According to r2SCAN+rVV10, Ta3ReS4Te4 [Pm] (remark: doubtful) has a density of states within about 0.4 eV of the Fermi energy of 0.383 states/eV per atom. At the DFT (PBE) level, rhombohedral Nb$_2$CN [R-3m] shows a density of states within about 0.4 eV of the Fermi energy of 0.330 states/eV per atom. At the DFT (PBE) level, YRe2SiC [Cmcm] shows a density of states within about 0.4 eV of the Fermi energy of 0.508 states/eV per atom. According to PBE+D3(BJ), neutral interstitial Sn (Sn$_\text{i}$) in trigonal tin platinum selenide SnPtSe$_4$ [P-3m1] (cell size N$_{atoms}$ = 24) has a density of states within about 0.4 eV of the Fermi energy of 0.343 states/eV per atom. At the PBE+D3(BJ) level, Sb at the S position (Sb$_\text{S}$) (site 2 of 2) in trigonal Hf$_3$S$_2$Se$_3$Te [P3m1] (1 out of 8) shows a density of states within about 0.4 eV of the Fermi energy of 0.228 states/eV per atom. At the DFT-LDA level, B2 NiGa [Pm-3m] shows a density of states within about 0.4 eV of the Fermi energy of 0.476 states/eV per atom. According to DFT (PBE), WPtTe4 [P21/m] has a density of states within about 0.4 eV of the Fermi energy of 0.422 states/eV per atom. According to LDA (VWN), Fe3NiAu4 [P2/m] has a density of states within about 0.4 eV of the Fermi energy of 0.918 states/eV per atom, a spin polarization P close to the Fermi level of -58.51 % and a maximum spin magnetic moment on a single atom of 2.728 μB. According to DFT (PBE), As substituting for C in CSi7 [Amm2] (1 in 4) has a density of states within about 0.4 eV of the Fermi energy of 0.102 states/eV per atom. According to DFT (PBEsol), arsenic-site tellurium (5-fold site) in monoclinic ordered W$_{0.5}$Mo$_{0.5}$PAs [Cm, #8] (doped with 25% tellurium) has a density of states within about 0.4 eV of the Fermi energy of 0.321 states/eV per atom. At the TPSS level, HfTiVN3 [P3m1] shows a density of states within about 0.4 eV of the Fermi energy of 0.522 states/eV per atom. According to r2SCAN meta-GGA, rhombohedral Ge$_4$Si$_3$C [R3m] has a density of states within about 0.4 eV of the Fermi energy of 0.079 states/eV per atom. At the LAK level, cubic palladium diselenide shows a density of states within about 0.4 eV of the Fermi energy of 0.573 states/eV per atom. According to DFT-LDA, a neutral Pd vacancy (6-fold site) in SrPd5 [P6/mmm] (36-atom cell) has a density of states within about 0.4 eV of the Fermi energy of 0.816 states/eV per atom. According to r2SCAN+SOC, Nb2AlC MAX phase [P63/mmc] has a density of states within about 0.4 eV of the Fermi energy of 0.339 states/eV per atom. At the r2SCAN meta-GGA level, P at the N position (P$_\text{N}$) in trigonal VZrCN [P3m1] (P doping level: 25%) shows a density of states within about 0.4 eV of the Fermi energy of 0.584 states/eV per atom. According to optB88-vdW, InAlAsSb [R3m] has a density of states within about 0.4 eV of the Fermi energy of 0.060 states/eV per atom. According to LAK, LiMg7 [P-6m2] has a density of states within about 0.4 eV of the Fermi energy of 0.337 states/eV per atom. At the r2SCAN meta-GGA level, As at the P position (As$_\text{P}$) in rhombohedral indium triphosphide [R-3m] (As doping level: 16.7%) (remark: doubtful) shows a density of states within about 0.4 eV of the Fermi energy of 0.115 states/eV per atom. According to DFT-LDA, neutral interstitial Nb (Nb$_\text{i}$) in tetragonal niobium zirconium oxide NbZrO$_4$ [P-4m2] (24-atom simulation cell, -2.4% equibiaxial strain parallel to (001)) has a density of states within about 0.4 eV of the Fermi energy of 0.496 states/eV per atom. According to r2SCAN+D3(BJ), In at the Mg position (In$_\text{Mg}$) in rhombohedral magnesium tin arsenide MgSnAs$_2$ [R3m] (In doping level: 14.3%) (remark: doubtful) has a density of states within about 0.4 eV of the Fermi energy of 0.120 states/eV per atom. At the DFT (PBE) level, B at the C position (B$_\text{C}$) in rhombohedral TiHfCN [R-3m] (B doping level: 12.5%) shows a density of states within about 0.4 eV of the Fermi energy of 0.317 states/eV per atom. According to r2SCAN+D3(BJ)-ATM+SOC, Nb4V2C3 [C2/m] has a density of states within about 0.4 eV of the Fermi energy of 0.503 states/eV per atom. According to WC, orthorhombic zirconium titanium oxide ZrTi$_2$O [Cmmm] has a density of states within about 0.4 eV of the Fermi energy of 0.764 states/eV per atom. At the PBE+D3(BJ) level, neutral interstitial As (As$_\text{i}$) in arsenolamprite (arsenic) (cell size N$_{atoms}$ = 24) shows a density of states within about 0.4 eV of the Fermi energy of 0.263 states/eV per atom. According to WC, the neutral Ca vacancy (V$_\text{Ca}$) in hexagonal calcium copper phosphide CaCuP [P6$_3$/mmc] (cell size N$_{atoms}$ = 24) has a density of states within about 0.4 eV of the Fermi energy of 0.239 states/eV per atom. At the r2SCAN+D4 level, the neutral Si vacancy (V$_\text{Si}$) (next to 3 C) in trigonal CSi$_3$ [P3m1] (cell size N$_{atoms}$ = 36) shows a density of states within about 0.4 eV of the Fermi energy of 0.115 states/eV per atom. At the r2SCAN meta-GGA level, orthorhombic niobium molybdenum nitride NbMoN$_2$ [Pmm2] shows a density of states within about 0.4 eV of the Fermi energy of 0.385 states/eV per atom. At the DFT (PBE) level, Ti$_2$InN MAX phase shows a density of states within about 0.4 eV of the Fermi energy of 0.510 states/eV per atom. According to DFT (PBE), hexagonal In$_2$AlGaSn$_8$P$_4$ [P-6m2] has a density of states within about 0.4 eV of the Fermi energy of 0.455 states/eV per atom. According to DFT (PBEsol), the neutral N vacancy (V$_\text{N}$) (next to 2 Hf and 4 Zr) in tetragonal hafnium zirconium nitride HfZrN$_2$ [P4/mmm] (cell size N$_{atoms}$ = 32) has a density of states within about 0.4 eV of the Fermi energy of 0.337 states/eV per atom. According to DFT (PBEsol), LiTi2S4 [Fd-3m] (remark: doubtful) has a density of states within about 0.4 eV of the Fermi energy of 0.482 states/eV per atom and a maximum spin magnetic moment on a single atom of 0.000 μB.